DFT results

| Crystal | Functional | Remark | Dissociation energy at 0 K [eV] |
|---|---|---|---|
| gas-phase dissociation AsMe2(SMe) → AsMe2 + SMe | ωB97M-V//ωB97X-D3(BJ) | not checked against measurements | 2.58 |
| Sn(GeH3)Cl3(g) dissociating to SnCl3(g) and GeH3(g) | B2GP-PLYP-D3(BJ)//ωB97X-D3(BJ) | not checked against measurements | 2.74 |